non-crystalline In–Ga–Zn oxide with [In]:[Ga]:[Zn] = 4:1:1, In atom (bonded to 5 O and 1 H; to 5 O without the defect; 2.07 Å from the defect) at an O vacancy holding one H (charge -1; as H on metal; the missing O was bonded to 3 In and 1 Zn; nearest metals Zn at 1.6 Å, In at 2.1 Å, In at 2.2 Å, In at 3.6 Å and In at 3.7 Å) | HSE06 on r2SCAN geometries (remark: such values missed their lab check, which had only other elements; a learned potential made the glass; it may ionize in a larger cell; metals trap two of the electrons, and in HSE06 such forms are almost never as stable as charge +1; includes a lasting rearrangement of the glass) | quadrupole coupling C_Q of ¹¹⁵In: 243 MHz
glassy In2O3, In atom (bonded to 5 O at 2.06 to 2.25 Å), pristine structure from quench run 4 | LAK on r2SCAN geometries (remark: such values missed their lab check, which had only other elements; a learned potential made the glass) | quadrupole coupling C_Q of ¹¹⁵In: 264 MHz
InGaZnO4 quenched into the amorphous state at 270 K ps⁻¹, In atom (bonded to 6 O; 2.87 Å from the defect) at an O vacancy holding two H (charge +2; as one H on metal and a hydroxyl; the missing O was bonded to 2 In and 2 Zn; nearest metals Zn at 1.7 Å, Zn at 1.9 Å, In at 2.9 Å, In at 3.4 Å and Ga at 3.5 Å) | LAK on r2SCAN geometries (remark: such values missed their lab check, which had only other elements; a learned potential made the glass; includes a lasting rearrangement of the glass) | quadrupole coupling C_Q of ¹¹⁵In: 280 MHz
non-crystalline In–Ga–Zn oxide with [In]:[Ga]:[Zn] = 1:1:4, In atom (with a share of the trapped electrons; neighbours O at 2.14, 2.17, 2.22 and 2.24 Å; nearest metal In at 2.90 Å; 4.18 Å from the defect) at interstitial H (charge -1; as a hydroxyl; nearest metals Zn at 2.2 Å, Zn at 2.7 Å, In at 2.7 Å, Zn at 2.7 Å and Zn at 2.8 Å) | LAK on r2SCAN geometries (remark: such values missed their lab check, which had only other elements; a learned potential made the glass; it may ionize in a larger cell; metals trap two of the electrons, and in HSE06 such forms are almost never as stable as charge +1) | quadrupole coupling C_Q of ¹¹⁵In: 204 MHz | field-gradient asymmetry η: 0.54
amorphous In-Ga-Zn oxide (In:Ga:Zn = 2:1:1), In atom (neighbours O at 2.08, 2.17, 2.23 and 2.24 Å; H at 1.87 Å; nearest metal Zn at 3.32 Å; 1.87 Å from the defect) at an O vacancy holding one H (charge +1; as H on metal; the missing O was bonded to 2 In and 1 Ga; nearest metals In at 2.1 Å, In at 2.4 Å, Zn at 2.6 Å, Ga at 2.7 Å and Zn at 3.1 Å) | DFT (r2SCAN) (remark: such values missed their lab check, which had only other elements; a learned potential made the glass) | quadrupole coupling C_Q of ¹¹⁵In: 363 MHz | field-gradient asymmetry η: 0.76
non-crystalline In–Ga–Zn oxide with [In]:[Ga]:[Zn] = 10:1:1, In atom (with a share of the trapped electrons; neighbours O at 2.12, 2.16, 2.18, 2.25 and 2.48 Å; nearest metal In at 2.74 Å; 5.03 Å from the defect) at interstitial H (charge -1; as a hydroxyl; nearest metals In at 2.6 Å, Zn at 2.6 Å, In at 2.7 Å, In at 2.8 Å and Zn at 2.9 Å) | LAK on r2SCAN geometries (remark: such values missed their lab check, which had only other elements; a learned potential made the glass; it may ionize in a larger cell; metals trap two of the electrons, and in HSE06 such forms are almost never as stable as charge +1) | quadrupole coupling C_Q of ¹¹⁵In: -193 MHz | field-gradient asymmetry η: 0.71
non-crystalline In–Ga–Zn oxide with [In]:[Ga]:[Zn] = 3:1:2, In atom (bonded to 5 O at 2.09 to 2.23 Å), pristine structure from quench run 1 | r2SCAN with semicore states (remark: such values missed their lab check, which had only other elements; a learned potential made the glass) | quadrupole coupling C_Q of ¹¹⁵In: 315 MHz